A neutral Bi atom on Si's site in adsorbate-free Si(001)-(2×1) (2.36 nm² cell) was studied in r²SCAN+rVV10, where its mean Bi-host bond distance (Bi in the 6th atomic layer) equals 2.62 Å and its mean length of the Bi atom's bonds to the host (in the ninth atomic layer) equals 2.62 Å.